Computed values

| Crystal | Method | log₁₀(p/cm⁻³) | Acceptor level above the valence band maximum [eV] | Solute supersaturation Δμ [eV] |
|---|---|---|---|---|
| GaAs-based alloy (AlAs fraction: 35%, dopant: Be, doping level: 10^19/cm³, growth temp.: 875 °C, anion share: 0.6) | VASP (PBEsol with hybrid band edges) | 19.00 | 0.0373 | -0.377 |